Computed values

rev-vdW-DF2 run on breakup of adsorbed SiH3N(C(CH3)(NCH(CH3)2))(CH(CH3)2) into surface-bound iPr-amd and SiH3 fragments on the Ni-terminated δ-Ni2Si(100) slab (bulk axes b < a < c), iPr-amd: N,N'-diisopropylacetamidinate (remark: it probably has a faster way to split) finished: transition-state N–Si bond length for the bond being broken = 2.89 angstrom, magnitude of the TS imaginary frequency with the slab atoms held fixed = 140 cm^-1, net Bader charge on the adsorbate in the activated complex = -0.43 e, ZPE correction to E_a,fwd = -0.01 eV
scalar-relativistic ωB97M-V run on Br + Os system (two neutral atoms in free space), lowest state identified, spin-unrestricted SCF (remark: unlike r2SCAN's) finished: net number of unpaired electrons at 1.5 Å = 1
r2SCAN-D4//ωB97X-D3(BJ) run on dissociative ionization of gaseous CHF2CN by electron impact to give CHF2 + CN⁺ + 2 e⁻, parent molecule: difluoroacetonitrile finished: thermodynamic threshold (T = 0 K) = 18.50 eV
RPBE//r2SCAN+rVV10 run on clean InN (10-10), reaction Mg (adatom) + In (top layer) → Mg (top layer) + In (adatom) (an adatom's exchange into the top layer), surface supercell of 1.61 nm² (remark: not checked against measurements) finished: forward activation energy = 0.76 eV, backward barrier from an intermediate = 1.80 eV
r2SCAN run on InGaZnO4 (amorphous, quench rate = 3 K/ps), O atom (bonded to 1 Ga and 2 Zn; 3.01 Å from the defect) at interstitial H (charge -1; as H on metal; nearest metals Ga at 1.6 Å, In at 2.1 Å, Zn at 2.6 Å, Zn at 3.2 Å and Zn at 3.3 Å) (remark: not checked against measurements; a learned potential made the glass; usually not the lowest form at this charge; includes a lasting rearrangement of the glass; without the cell's charged background, about 0.2 eV higher per unit of positive charge; with the core hole its sign may differ) finished: O 1s binding energy shift in the initial-state approximation, relative to the O mean in the pristine film = -0.24 eV, initial-state oxygen 1s core-electron binding energy minus that of the same atom without the defect = 0.05 eV
HSE06 on r2SCAN geometries run on amorphous mixed oxide of indium, gallium and zinc in the atomic proportions 1:3:6, Ga atom (bonded to 4 O; 3.89 Å from the defect) at interstitial H (charge -1; as a hydroxyl; nearest metals Zn at 2.3 Å, Zn at 2.4 Å, Ga at 2.4 Å, Zn at 2.7 Å and Zn at 2.9 Å) (remark: such values missed their lab check; a learned potential made the glass; metals trap two of the electrons, and in HSE06 such forms are almost never as stable as charge +1) finished: ⁷¹Ga quadrupole coupling C_Q (eQV_zz/h) = 24.5 MHz
r2SCAN+rVV10 run on bare m-HfO2(-111) surface, C atom (in C3H9Si; bonded to 3 H and Si; one of 3 alike) of the adsorbed product of the step SiMe3(NMe2) → SiMe3* + NMe2*, surface concentration Γ = 0.76 nm⁻² (remark: the product may have lower forms) finished: smallest bonded C–H distance = 1.09 angstrom, longest C–H bond length = 1.10 angstrom, internuclear distance of the carbon-silicon bond = 1.87 angstrom, height along the surface normal, measured from the adsorbate-free slab's topmost heavy atom = 2.6 angstrom
CCSD(T)//ωB97X-D3(BJ) run on dissociative electron attachment to gas-phase Sb(OH)3 producing Sb(OH)2⁻ and OH (remark: not checked against measurements) finished: thermodynamic threshold (T = 0 K) = 2.83 eV
HSE06 run on amorphous In-Ga-Zn oxide (In:Ga:Zn = 1:1:2), O vacancy holding one H (charge 0; as H on metal; the missing O was bonded to 2 Ga and 1 Zn; nearest metals In at 1.9 Å, Zn at 2.2 Å, Ga at 2.7 Å, In at 3.0 Å and Ga at 3.1 Å) (remark: not checked against measurements; a learned potential made the glass; it may ionize in a larger cell) finished: energy above the average of the two neighbouring charge states (positive values indicate a form that is never stable) = 0.40 eV
HSE06 run on zinc-blende InSb in F-43m, P on In's site (remark: an unsure finite-size correction; a charge may not be stable; a lower state may be missing; spin-orbit coupling matters here, and is left out; this method missed its lab check) finished: (+2/+1) thermodynamic transition level above the valence band edge = 0.14 eV, (+2/+1) thermodynamic transition level below the conduction band edge = 0.22 eV
r2SCAN run on am-Ga2O3, Ga atom (bonded to 4 O; 3.18 Å from the defect) at an O vacancy (charge +2; the missing O was bonded to 3 Ga; nearest metals Ga at 2.4 Å, Ga at 2.4 Å, Ga at 3.0 Å, Ga at 3.2 Å and Ga at 3.5 Å) (remark: such values missed their lab check; a learned potential made the glass; includes a lasting rearrangement of the glass) finished: ⁷¹Ga quadrupole coupling C_Q (eQV_zz/h) = 17.0 MHz, electric field gradient asymmetry parameter = 0.65
ωB97M-V//ωB97X-D3(BJ) run on the gas-phase dissociation AlMe2(SiMe3)⁺ → AlMe2⁺ + SiMe3 (remark: not checked against measurements) finished: 0 K dissociation energy = 1.52 eV
RPBE//rev-vdW-DF2 run on step in which adsorbed H2O and adsorbed Cl react to give adsorbed HCl and adsorbed OH on Co(0001) (remark: not checked against measurements) finished: Δ_rE for separately adsorbed species = 1.17 eV
r2SCAN run on cubic Cu in Fm-3m, no. 225, W_Cu-B_i pair, 108-site supercell, pair separation 4.12 Å, 1 common host neighbor, B coordinated by 6 Cu finished: excess relaxation volume of the pair over the two separated defects combined = 0.1 Å^3, maximum displacement d_max of the host atoms = 0.22 angstrom, partial charge on tungsten from Bader analysis = 0.55 e, minimum W-Cu distance = 2.54 angstrom, off-centre shift of tungsten relative to its lattice site = 0.03 angstrom, partial charge on boron from Bader analysis = -0.25 e
a collision-limit estimate on ωB97M(2)//PBE0-D3(BJ) with Lindemann falloff run on gas-phase reaction CH3CH2C(O)CHCHCCH → CHCCHCHCO + C2H5 (remark: not checked against measurements) finished: log k upper limit (base 10, k in s⁻¹) at 300 °C and 100 Pa N2 = -9.0
optB88-vdW//r2SCAN+rVV10 run on clean W(110), reaction pyridine → C5H4N* + H* (by C-H scission), supercell area of 1.13 nm² (remark: not checked against measurements) finished: E(adsorbed products) − E(separated reactants) = -2.83 eV
ωB97M-V//ωB97X-D3(BJ) run on splitting of a free RuI4 molecule into neutral RuI3 and I fragments (remark: not checked against measurements; includes a large, rough spin-orbit shift) finished: bond dissociation energy (BDE) at 0 K = 1.49 eV
PBEsol ΔSCF on r2SCAN geometries run on cubic GaAs, vacancy on the As sublattice next to a Si-on-Ga substitution, charge 0, atom: As with 1 Si at 2.46 Å and 3 Ga at 2.46 to 2.47 Å, 2.5 Å from the defect (remark: such values missed their lab check; one k-point can split like atoms by about 0.3 eV) finished: As 3d core-level binding energy shift from the defect-free crystal = 0.01 eV
r2SCAN-D4//ωB97X-D3(BJ) run on dissociative electron attachment to gas-phase AlBrI yielding I⁻ and AlBr (remark: not checked against measurements) finished: thermodynamic threshold (T = 0 K) = -1.07 eV
ωB97X-D3(BJ) run on gaseous AlCl2F finished: permanent electric dipole moment (μ) = 0.42 D
r2SCAN run on cubic InP in F-43m, no. 216, biaxial tension, ε_xx = ε_yy, σ_zz = 0, z ⊥ (111) finished: energy relative to the unstrained crystal at 24% in-plane biaxial strain = 753.6 meV per atom, energy relative to the unstrained crystal at 26% in-plane biaxial strain = 839.0 meV per atom
DLPNO-CCSD(T)/CBS//B3LYP-D4 plus ωB97M-V/SMD solvation with no outer waters run on uptake of one C6H6O2 molecule by [Ti(OH)4(H2O)2](aq) to produce [Ti(C6H4O2)(OH)2(H2O)2](aq) with loss of 2 H2O, ligand, in any protonation state: catecholate (remark: not checked against measurements, and ωB97M-V/SMD's mean absolute error on binding constants is 8.1 log units) finished: logarithm of the equilibrium constant (log_10 K) at 25 °C = 9.0
r2SCAN run on H segregated to the coincidence interface between Cu(111) and Ti(0001), minimum-energy interstitial site, Γ = 1/(0.66 nm²), surface cells 4:3, twist θ = 30°, strain ε(Ti) = -0.6% and -0.6% (remark: not checked against measurements; an idealized interface, with no sites tried inside the Ti) finished: segregation energy relative to an interstitial site in bulk Cu (negative = favorable segregation) = -0.90 eV
optB88-vdW//rev-vdW-DF2 run on Cu(acac) adsorbed on Al-terminated θ-CuAl2(001) precovered with 10.9 O per nm², 1.83 nm² cell, acac: acetylacetonate (remark: the same calculation in rev-vdW-DF2 missed its lab check on clean surfaces; the surface itself rearranges; a bond is so stretched that an adsorbate may be little more than its pieces; the layer rearranges into a higher form than its reference, and a lower one may exist; an adsorbed state may be short-lived; the layer has a lower arrangement that the search missed) finished: formation energy referenced to solid Cu and gas-phase CH4, H2O and H2 = 2.62 eV
ωB97M-V/SMD//B3LYP-D4 with 12 explicit outer waters and a learned potential's vibrations run on aqueous conversion of [In(C2H3O2)(OH)(H2O)4]⁺ (octahedral, singlet, ligand bound by 1 carboxyl O) to [In(C2H3O2)(OH)(H2O)5]⁺ (pentagonal bipyramidal, singlet, ligand bound by 1 carboxyl O), balanced by liquid water; ligand, in any protonation state: acetate (remark: not checked against measurements; unsure by about 10 kJ/mol) finished: standard Gibbs energy change at 25 °C = 22.0 kJ/mol
r2SCAN on rescaled RPBE geometries run on cubic Ni in Fm-3m, no. 225, vacancy-trapped helium, FM (remark: not checked against measurements; this functional tends to overestimate metals' moments) finished: log₁₀ c_v for 50% He trapping at 100 °C (c_v in vacancies per host atom) = -37.4, log₁₀ c_v for 50% He trapping at 400 °C (c_v in vacancies per host atom) = -20.6, log₁₀ c_v for 50% He trapping at 800 °C (c_v in vacancies per host atom) = -12.8
vdW-DF2 run on atomic H adsorbed on TiN(111), with a full layer of F in the places of the next N, coverage 1.08 per nm² (remark: an idealized termination; a bond of the surface opens) finished: min. d(H–Ti), adsorbate H to surface Ti = 1.79 angstrom
r2SCAN+rVV10//rev-vdW-DF2 run on reaction Mo((CH3)3CN)2(N(CH3)2)2* → Mo(CH3C(CH2)(CH3)N)((CH3)3CN)(N(CH3)2)2* + H* on Mo/N-terminated β-Mo2N(001) (remark: this method puts whole depositions too far uphill) finished: Δ_rE for separately adsorbed species = -0.18 eV
r2SCAN ΔSCF run on amorphous In-Ga-Zn oxide (In:Ga:Zn = 3:1:2), O atom (of those within 4 Å) whose 1s level changes most at an O vacancy holding one H (charge +1) (remark: not checked against measurements; a learned potential made the glass; without the cell's charged background, about 0.2 eV higher per unit of positive charge; some sites aren't minima in HSE06; some sites include a lasting rearrangement of the glass) finished: average O 1s chemical shift from the mean oxygen binding energy in the defect-free film (19 sites) = -0.03 eV, minimum ΔE_B(O 1s) over 19 sites, referenced to the mean for O in the defect-free film = -0.83 eV, E_b(O 1s, highest of 19 sites) − E_b(O 1s, defect-free film mean) = 0.71 eV
r2SCAN run on 4H-SiC in P63mc, no. 186, Pd-on-Si substitution, 2b site, CN = 4 (C), d_avg = 1.89 Å finished: nearest-neighbour distance d_NN of Pd (neighbour: C), charge +2 = 2.01 angstrom, displacement of Pd from the lattice site in charge state +2 = 0.03 angstrom, nearest-neighbour distance d_NN of Pd (neighbour: C), charge +1 = 2.03 angstrom, displacement of Pd from the lattice site in charge state +1 = 0.03 angstrom, nearest-neighbour distance d_NN of Pd (neighbour: C), charge 0 = 2.05 angstrom, displacement of Pd from the lattice site in charge state 0 = 0.01 angstrom
ωB97X-D3(BJ) run on gaseous MnH(CO)4⁺, quartet, cation of: tetracarbonylhydridomanganese (remark: a ground state's spin is unsure) finished: min. Hirshfeld spin on one CO ligand = 0.03, maximum Hirshfeld spin on an individual carbonyl ligand = 0.09
HSE06 ΔSCF on r2SCAN geometries run on low quartz (SiO2), Mg-on-Si substitution, charge -2, atom: Si with 4 O at 1.55 to 1.65 Å, 3.1 Å from the defect (remark: such values missed their lab check; the frozen core may make Si's shifts 10 to 20% too large) finished: Si 2p core-level binding energy shift from the defect-free crystal = -2.64 eV